Simulation summary

Formula, Space group, Case, Functional, Result
cadmium hydroxide fluoride (Cd(OH)F), "Pnma, #62", -, HSE06+D3, net spin moment 0.00 μB/atom
CuRhTe4, "P2/m, #10", -, r2SCAN+D4, modulus of rigidity 28 GPa; Young's modulus 69 GPa
BCr2O6V, "P21/c, #14", -, r²SCAN, ΔEf -2.52 eV per atom
(10-1) AsCrNb5Te7 surface, "Pm, #6", slab: large, RPBE, DFT (RPBE) adsorption energy for N* -0.53 eV